First-principles data

At the transition-state theory on rev-vdW-DF2//r²SCAN+rVV10 level, the reaction C5H13O3Si* + H* → C5H14O3Si at a full inhibitor layer of trimethoxy(propyl)silane (bound by Si(nPr)(OMe)3 + H* → SiC5H13O2* + CH4O; 2.8 per nm²) on amorphous SiO2 surface with an OH density of 4.1 nm⁻² (1.45 nm² cell) (remark: r2SCAN+rVV10 missed its lab check on layers' densities and losses; a higher saddle may lie on the way; one patch of a glass that a learned potential made; the loss may only thin the layer; the slab has a lower form; with estimated vibrations) shows a log10(net TOF / s⁻¹) at 150 °C, without competing reactions of -26.2, a log10(net TOF / s⁻¹) at 250 °C, without competing reactions of -18.8, a log10(net TOF / s⁻¹) at 350 °C, without competing reactions of -13.7 and a log10(net TOF / s⁻¹) at 450 °C, without competing reactions of -10.1.

According to transition-state theory on r²SCAN+rVV10, the reaction O-H* + MoCl5 → O-MoCl4* + HCl at a full inhibitor layer of aniline (bound by aniline + OH* → C6H6N* + H2O; 4.5 per nm²), less one molecule per cell, on amorphous Al2O3 surface with an OH density of 7.2 nm⁻² (1.11 nm² cell, gas at 10 Pa) (remark: not checked against measurements; a surface atom is drawn up, over an unknown barrier; an unconfirmed saddle; one patch of a glass that a learned potential made; the slab has a lower form; with estimated vibrations) has a log10(net TOF / s⁻¹) at 250 °C, without competing reactions of -14.3, a log10(net TOF / s⁻¹) at 400 °C, without competing reactions of -11.6 and a log10(net TOF / s⁻¹) at 550 °C, without competing reactions of -9.9.

At the transition-state theory on rev-vdW-DF2//r²SCAN+rVV10 level, the reaction O-[C3H9Si]* + HfI4 → O-HfI3* + [C3H9Si]I at a full inhibitor layer of (dimethylamino)trimethylsilane (bound by SiMe3(NMe2) + H* → SiC3H9* + C2H7N; 2.5 per nm²) on amorphous HfO2 surface with an OH density of 6.7 nm⁻² (1.19 nm² cell, gas at 10 Pa) (remark: not checked against measurements; from a constrained structure, not a true saddle; one patch of a glass that a learned potential made; with estimated vibrations) shows a log10(net TOF / s⁻¹) at 150 °C, without competing reactions of -5.5, a log10(net TOF / s⁻¹) at 250 °C, without competing reactions of -4.8 and a log10(net TOF / s⁻¹) at 350 °C, without competing reactions of -4.4.

According to transition-state theory on rev-vdW-DF2//r²SCAN+rVV10, the reaction RuO4 → RuO4* (in which the surface's Si-N bond parts) at a full inhibitor layer of CF3COOH (bound by CF3COOH + NH2* → C2O2F3* + NH3; 3.4 per nm²) on a-Si3N4 surface bearing 4.3 NH2 groups and 4.3 NH groups per nm² (1.16 nm² cell, gas at 10 Pa) (remark: not checked against measurements; from a constrained structure, not a true saddle; its edge-sharing tetrahedra may be unusually reactive; one patch of a glass that a learned potential made; the final products' energy is unknown; the slab has a lower form; with estimated vibrations) has a log10(net TOF / s⁻¹) at 150 °C, without competing reactions of -38.6, a log10(net TOF / s⁻¹) at 250 °C, without competing reactions of -31.1 and a log10(net TOF / s⁻¹) at 350 °C, without competing reactions of -25.9.

At the transition-state theory on optB88-vdW//r²SCAN+rVV10 level, the reaction Ru(chd)(CO)3 → Ru(chd)(CO)2* + CO* (Ru(chd)(CO)3 = tricarbonyl(1,3-cyclohexadiene)ruthenium) at a full inhibitor layer of acetylacetone (enol) (bound by Hacac → C5H7O2* + ½ H2; 2.5 per nm²) on bare Ru(0001) (1.57 nm² cell, gas at 10 Pa) (remark: not checked against measurements; from a constrained structure, not a true saddle; the inhibitors move aside, over an unknown barrier; the top may be a constrained point on the way into the layer; with estimated vibrations) shows a log10(net TOF / s⁻¹) at 150 °C, without competing reactions of -8.0, a log10(net TOF / s⁻¹) at 250 °C, without competing reactions of -6.9 and a log10(net TOF / s⁻¹) at 350 °C, without competing reactions of -6.1.

At the transition-state theory on r²SCAN+rVV10 level, the reaction [C4H12NSi]* + Ta(NMe2)5 → NMe2* + [C4H12NSi]Ta(NMe2)4* (Ta(NMe2)5 = pentakis(dimethylamido)tantalum) at a full inhibitor layer of bis(dimethylamino)dimethylsilane (bound by SiMe2(NMe2)2 → SiC4H12N* + C2H6N*; 1.3 per nm²) on bare tungsten(110) (1.48 nm² cell, gas at 10 Pa) (remark: not checked against measurements; from a constrained structure, not a true saddle; the final products' energy is unknown; with estimated vibrations) shows a log10(net TOF / s⁻¹) at 150 °C, without competing reactions of -48.9, a log10(net TOF / s⁻¹) at 250 °C, without competing reactions of -40.8 and a log10(net TOF / s⁻¹) at 350 °C, without competing reactions of -35.2.

At the transition-state theory on r²SCAN+rVV10 level, the reaction [C5H9O2]* + Ru(tmm)(CO)3 → [C5H9O2]Ru(tmm)(CO)2* + CO (Ru(tmm)(CO)3 = tricarbonyl(trimethylenemethane)ruthenium) at a full inhibitor layer of pivalic acid (bound by tBuCOOH → C5H9O2* + ½ H2; 3.9 per nm²), less one molecule per cell, on bare TiN(100) (1.78 nm² cell, gas at 10 Pa) (remark: not checked against measurements; from a constrained structure, not a true saddle; the final products' energy is unknown; with estimated vibrations) shows a log10(net TOF / s⁻¹) at 150 °C, without competing reactions of -64.4, a log10(net TOF / s⁻¹) at 250 °C, without competing reactions of -52.5 and a log10(net TOF / s⁻¹) at 350 °C, without competing reactions of -44.4.

At the transition-state theory on r²SCAN+rVV10 level, the reaction HfCp(NMe2)3 → Hf(C5H5)(NMe2)2* + NMe2* (HfCp(NMe2)3 = (cyclopentadienyl)tris(dimethylamido)hafnium) at a full inhibitor layer of butylphosphonic acid (bound by BuPO3H2 → PC4H10O3* + ½ H2; 5.4 per nm²) on bare Cu(111) (1.48 nm² cell, gas at 10 Pa) (remark: not checked against measurements; a surface atom is drawn up, over an unknown barrier; from a constrained structure, not a true saddle; its electronic state is in doubt; the final products' energy is unknown; the inhibitors move aside, over an unknown barrier; with estimated vibrations) shows a log10(net TOF / s⁻¹) at 150 °C, without competing reactions of -45.1, a log10(net TOF / s⁻¹) at 250 °C, without competing reactions of -37.5 and a log10(net TOF / s⁻¹) at 350 °C, without competing reactions of -32.4.